| crystal | space group | functional | result | experimental value |
|---|---|---|---|---|
| geikielite (MgTiO3) | - | GGA-PBEsol | ΔEf -3.1 eV atom⁻¹ | formation enthalpy -1571.8 kJ/mol (298 K) |
| MoRh2Al | P4/mmm | PET-MAD-S 1.6 (machine-learned potential) | wavenumber of the lowest-lying optical phonon at the Brillouin zone centre (negative if imaginary) 124.1 1/cm | - |